First-principles data

HSE (33% exact exchange) defect energies in mass action run on GaSb doped to 10^19.26 cm⁻³ with zinc, grown at 415 °C in 10^−4 bar of hydrogen with the anion chemical potential a fraction 0.55 of the way from the anion-poor to the anion-rich limit, and subsequently annealed at 350 °C finished: log10 p (cm^-3) = 19.26, log₁₀ solid solubility (cm⁻³) = 20.29, thermodynamic supersaturation = -0.412 eV
HSE06 defect energies in mass-action equilibrium run on cadmium-doped GaSe with a dopant concentration of 10^17.4 cm⁻³, grown at 900 °C with anion share 0.98 and a hydrogen partial pressure of 10^−2.5 bar finished: log10 p (cm^-3) = 16.02, log10(compensating charge concentration [cm^-3]) = 15.03
HSE (33% exact exchange) defect energies in mass action run on SnS doped to 10^19.6 cm⁻³ with sodium, grown at 500 °C in 10^−4 bar of hydrogen with the anion chemical potential a fraction 1 of the way from the anion-poor to the anion-rich limit, and subsequently annealed at 350 °C (remark: hydrogen from H2 or its compound with the anion, whichever gives it the lower chemical potential) finished: log10 p (cm^-3) = 19.61, log10(compensating charge concentration [cm^-3]) = 15.31, log₁₀ solid solubility (cm⁻³) = 19.77, thermodynamic supersaturation = -0.0577 eV
VASP (PBEsol with hybrid band edges) run on WSe2, doped with 10^20.35 cm⁻³ Nb, grown at 800 °C with anion share 0.6 and 10^−4 bar of hydrogen, annealed at 675 °C finished: log10 p (cm^-3) = 20.35, thermal ionisation energy of the acceptor = 0.139 eV, log₁₀ solid solubility (cm⁻³) = 20.59, thermodynamic supersaturation = -0.116 eV
VASP (PBEsol with hybrid band edges) run on 10^19.55 cm⁻³ Al-doped 4H-SiC from growth at 1900 °C and anion share 1 finished: log10 p (cm^-3) = 17.13, log10(compensating charge concentration [cm^-3]) = 16.54, thermodynamic supersaturation = -0.299 eV
VASP (PBEsol with hybrid band edges) run on cubic BN doped with germanium to a concentration of 10^18 cm⁻³ and grown at 900 °C and anion share 0 (remark: an upper limit) finished: log10 p (cm^-3) = 0.0000, log₁₀ solid solubility (cm⁻³) = 10.00
VASP (PBEsol) run on ZnTe, doped with 10^19.1 cm⁻³ Li, grown at 800 °C with anion share 0.9 finished: log10 p (cm^-3) = 19.22, thermal ionisation energy of the acceptor = 0.0447 eV, log10(compensating charge concentration [cm^-3]) = 16.07, thermodynamic supersaturation = -0.487 eV
VASP (PBEsol) run on CuInSe2 grown at 600 °C (anion share 1, Cu share 0.8) with Zn at a doping level of 10^18 cm⁻³ finished: log10 p (cm^-3) = 20.88, thermal ionisation energy of the acceptor = 0.0386 eV, log10(compensating charge concentration [cm^-3]) = 19.88, thermodynamic supersaturation = -0.652 eV